Computed values

When monoclinic YSn [P2₁/m] is calculated with hybrid DFT (HSE06), the DOS within ~0.4 eV of E_F is 0.449 states/eV per atom, the G_H is 38.46 GPa, the Hill Young's modulus E_H is 97.46 GPa, the Poisson's ratio ν_H in the Hill approximation is 0.267, the longitudinal wave speed c_L in a polycrystal is 4.383 km s⁻¹ and the S-wave velocity of the polycrystalline material is 2.471 km s⁻¹. We ran DFT (r2SCAN) on a (110) slab of orthorhombic Au₈Ag₃Ga₂ [Cmmm] (7.0 Å film) (remark: doubtful) and found that its work function is 4.69 eV. When the Tiᵢ⁰ defect in monoclinic Ti₅Te₈ [C2/m] (26-atom cell) is calculated with hybrid DFT (HSE06), the DOS within ~0.4 eV of E_F is 0.593 states/eV per atom. When Y2NiZnO6 [R-3] is calculated with DFT (PBEsol), the calculated energy band gap is 1.29 eV.